Q: What does r²SCAN ΔSCF give for an O atom (neighbours Ga at 1.85 Å (which has 4 O), Zn at 1.87 Å (3 O), Ga at 2.13 Å (5 O), In at 2.28 Å (6 O)) in underdense amorphous InGaZnO4 of density 5.53 g/cm³ (defect-free, quenched sample 3) (remark: not checked against measurements; a learned potential made the glass)?
A: The core-level O 1s binding-energy shift (relative to its element's mean in the defect-free film) is 0.28 eV.